Simulation summary

Within r2SCAN+rVV10//rev-vdW-DF2, the reaction CoCp2* → Co(Cp)* + (Cp)* on Co/Si-terminated CoSi(100) precovered with 14.1 Si per nm² (1.56 nm² surface supercell) (remark: the same calculation in rev-vdW-DF2 missed its lab check on clean surfaces' barriers; the energy of spin polarization is rev-vdW-DF2's; DFT didn't follow the whole path; the slab's lower magnetic state isn't used; may be off by tenths of an eV, from the treatment of spin) is found to have an E_a from the adsorbed reactant of 1.59 eV.